According to r2SCAN+rVV10, the Wulff shape of polar orthorhombic (Pca21) HfO2 (polar axis c, with water at a chemical potential of -1.0 eV from a free molecule's energy at 0 K, built from the faces (001), (010), (011), (100), (101), (110), (111)) (remark: not checked against measurements) has an area share of the (101) faces of 7 %. At the r2SCAN+rVV10 level, the Wulff shape of polar orthorhombic (Pca21) Hf0.5Zr0.5O2 (polar axis c, with water at a chemical potential of -1.5 eV from a free molecule's energy at 0 K, built from the faces (001), (010), (011), (100), (101), (110), (111)) (remark: not checked against measurements) shows an area share of the (101) faces of 6 %.